Computed values

When Mo(CO)₆ on O-precovered W(110) (half monolayer, threefold hollows, 2×1 periodicity) (intact molecule, surface coverage 0.88 nm^-2) is calculated with vdW-DF2 (remark: not checked against measurements; at best metastable, as a reacted form is lower in r2SCAN+rVV10; a bond of the surface opens), the E_ad (negative values indicate attraction to the surface) is 1.21 eV.